| Crystal | Space group | Theory | Formation energy [eV/atom] |
|---|---|---|---|
| Rb<sub>2</sub>TeCl<sub>4</sub>I<sub>2</sub> | I4/m | PET-OMat-S (machine-learned potential) | -1.28 |